First-principles data

We ran r2SCAN meta-GGA on a pair made of Be on the Ga site and an interstitial Li atom (Be_Ga–Li_i) in zinc-blende gallium arsenide (0 charge state, C_3v configuration) (remark: may depend on the cell's size and k-points) and found that its defect bond length d_Be-As (shortest) is 2.241 angstrom, its bond length r(Li–Be) in the defect centre is 2.421 angstrom and its net spin magnetic moment is 0 μB.